HSE06 ΔSCF on r2SCAN+rVV10 geometries gives a C atom (in C12H29N3Ta; bonded to 2 H, N and C; one of 4 alike) of the adsorbed product of the step O-H* + Ta(NtBu)(NEt2)3 → O-Ta(NtBu)(NEt2)2* + HNEt2 on non-crystalline HfO$_2$ carrying 6.7 OH per nm² of surface (adsorption density 0.84 nm⁻²) (remark: not checked against measurements; one small patch, and a learned potential made the glass; the product may have lower forms) a core-level C 1s binding-energy shift (relative to C bonded to 2 H, N and C in gaseous Ta(NtBu)(NEt2)3, a mean over 6 such atoms) of -0.83 eV.